Computed values

Formula & Space group & Case & Method & Remark & Result \\
\hline
Mn$_{2}$Ba$_{2}$As$_{2}$N & C2/m, #12 & - & DFT-PBEsol & - & DOS near E$_{F}$ (about ±0.4 eV) 0.722 states/eV per atom \\
TiNb$_{2}$SiC$_{4}$ & P3m1, #156 & - & MN15-L & - & DOS near E$_{F}$ (about ±0.4 eV) 0.425 states/eV per atom \\
BiAsSe$_{3}$ & R3m, #160 & - & rVV10 & - & G$_{VRH}$ 23.13 GPa; Hill Young's modulus E$_{H}$ 58.40 GPa; elastic stiffness coefficient c$_{11}$ 87.09 GPa; elastic stiffness coefficient c$_{12}$ 28.79 GPa; elastic stiffness coefficient c$_{13}$ 26.15 GPa \\
PbMgCs$_{2}$ & Cmcm, #63 & neutral vacancy on the lead sublattice (V$_{\mathrm{Pb}}$), 32-atom supercell & DFT (r2SCAN) & doubtful: the moment doesn't fit the electron count, so bands are partly filled on this k-mesh & net spin magnetisation per cell 1.745 Bohr magnetons; max. atomic spin moment m$_{s}$ 0.086 Bohr magnetons \\
Cu$_{5}$Si$_{2}$S$_{7}$ & P1, #1 & arsenic replacing silicon (As$_{\mathrm{Si}}$), 1 in every 4 substituted & DFT (r2SCAN) & - & DOS near E$_{F}$ (about ±0.4 eV) 0.384 states/eV per atom \\
Co$_{9}$MoTa$_{2}$ & P$\bar{3}$m1, #164 & (0001) slab, d$_{slab}$ = 18.6 Å & hybrid DFT (HSE06) & doubtful: it includes the strain energy of another functional's geometry & surface energy 3.00 J m⁻² \\
monoclinic V6C5 & C2/m & (110) surface, 12.5 Å film & DFT (r2SCAN) & - & DOS near E$_{F}$ (about ±0.2 eV) 0.563 states/eV per atom \\
NbZr$_{4}$HfN$_{6}$ & P3m1, #156 & neutral vacancy on the zirconium sublattice (V$_{\mathrm{Zr}}$) (site 3 of 4), 36-atom supercell & DFT (r2SCAN) & - & mean radial shift ⟨Δr⟩ of the defect's first neighbours (negative if inward) 0.071 Å; displacement d$_{max}$ of the most displaced host atom 0.213 Å \\
V$_{3}$WSe$_{8}$ & Cm, #8 & two-dimensional (2D) nanosheet, 1-layer & rVV10 & - & net magnetic moment μ 0.23 μB per atom \\
TiTa3NbC5 & Cm & neutral C vacancy (next to 1 Nb and 5 Ta), 30-atom cell & DFT-PBEsol & - & DOS near E$_{F}$ (about ±0.4 eV) 0.309 states/eV per atom \\
GaPtNb$_{6}$ & I4/mmm, #139 & - & hybrid DFT (HSE06) & - & DOS near E$_{F}$ (about ±0.2 eV) 0.670 states/eV per atom \\
AlB2-type Zn$_{2}$Sc & - & neutral vacancy on the zinc sublattice (V$_{\mathrm{Zn}}$), Sc-rich limit, 36-atom supercell & DFT-PBEsol & - & formation energy E$_{f}$ 1.23 eV \\
C40 TaSi2 & P6422 & (11-20) surface, 3.2 Å film & HSEsol & doubtful & DOS near E$_{F}$ (about ±0.2 eV) 0.300 states/eV per atom \\
RuCuAl2 & Fm-3m & (110) surface, 4.2 Å film & rev-vdW-DF2 & - & DOS near E$_{F}$ (about ±0.2 eV) 0.558 states/eV per atom \\
ZnTl$_{2}$I$_{4}$ & P2$_{1}$, #4 & neutral vacancy on the zinc sublattice (V$_{\mathrm{Zn}}$), supercell size: 28 atoms, reference: pure elements & DFT (LDA) & doubtful: it includes the strain energy of another functional's geometry & formation energy E$_{f}$ 3.07 eV \\
Zn$_{2}$Pt$_{2}$La & P2/m, #10 & - & mBEEF & - & DOS near E$_{F}$ (about ±0.4 eV) 0.453 states/eV per atom \\